First-principles data

With r²SCAN, we obtain for TiNi6Pt4ZnAl8 in I-4 a ΔHf of -0.76 eV atom⁻¹.
With r2SCAN+rVV10, we obtain for SnTe3 in C2/m a ΔHf of -0.06 eV atom⁻¹.
With r2SCANh, we obtain for Pb5Hf4ZrO15 in R3c a ΔHf of -2.75 eV atom⁻¹.
With HSEsol, we obtain for Pb16PdZr3Ti12O48 in P4mm a ΔHf of -2.35 eV atom⁻¹.
Calculations on Hf2ZrC2N in P4/nmm with r²SCAN yield a ΔHf of -1.39 eV atom⁻¹.
With r2SCAN+D4, we obtain for Ta2Sb3S4 in P-1 a ΔHf of -0.78 eV atom⁻¹.
With r²SCAN, we obtain for Cu24PbGe7 in Imm2 a ΔHf of 0.05 eV atom⁻¹.
Calculations on Rb2Sc5MgIr8Ge2 in I4/mmm with r2SCAN+rVV10 yield a ΔHf of -0.69 eV atom⁻¹.
Calculations on LuInZr2N2 in P63/mmc with r²SCAN yield a ΔHf of -1.47 eV atom⁻¹.
With r²SCAN, we obtain for NaCaZnSiC6 in P3m1 a ΔHf of -0.16 eV atom⁻¹.
Calculations on Pd8Zr12N9 in R-3 with r²SCAN yield a ΔHf of -1.37 eV atom⁻¹.
Calculations on UCo2B2 in I4/mmm with GGA-PBEsol yield a ΔHf of -0.42 eV atom⁻¹.